First-principles data

- Ti3InN4 (Pm-3m): GFN1-xTB (tight binding) bulk modulus 232 GPa
- AuCl (P42/ncm): rev-vdW-DF2 bulk modulus 18 GPa
- LiBaBi (P-6m2): MACE-MPA-0 (machine-learned potential) bulk modulus 24 GPa
- TaWC (P3m1): PBEsol bulk modulus 301 GPa
- Sr4P2O (I4/mmm), at the lattice parameters of Sr4As2O: PBE bulk modulus 41 GPa
- B2 MgAg (Pm-3m): r2SCAN bulk modulus 71 GPa [experiment: bulk modulus 68.6 GPa (beta', single crystal, 77 K, from single-crystal elastic constants)]
- zincblende SiGe: AM05 bulk modulus 80 GPa
- Mg2Sn2GeO8 (C2/m): MACE-MPA-0 (machine-learned potential) bulk modulus 126 GPa
- ZrAg (R-3m): EAM (force field) bulk modulus 109 GPa
- L12 PdFe3: MACE-MPA-0 (machine-learned potential) bulk modulus 139 GPa
- Ge3S2Se (P2/m): PET-OMat-S (machine-learned potential) bulk modulus 61 GPa
- Pd4GeSi3 (P21/m): SevenNet-0 (machine-learned potential) bulk modulus 129 GPa